Computed values

According to DFT-HSE06, HfZn3Ga3 (space group R-3m) has a wavenumber of the lowest-lying optical phonon at the Brillouin zone centre (negative if imaginary) of 53.55 cm⁻¹. According to SevenNet-l3i5 (machine-learned potential), tetragonal TiMo5Al2 (space group P-4m2) has a wavenumber of the lowest-lying optical phonon at the Brillouin zone centre (negative if imaginary) of 121.7 cm⁻¹. According to DFT-r2SCAN, monoclinic ordered KAl0.5Ga0.5S2 (space group C2) has a wavenumber of the lowest-lying optical phonon at the Brillouin zone centre (negative if imaginary) of 40.62 cm⁻¹. At the SevenNet-0 (machine-learned potential) level, GaAlBAs3 (space group Cm) shows a wavenumber of the lowest-lying optical phonon at the Brillouin zone centre (negative if imaginary) of 81.74 cm⁻¹.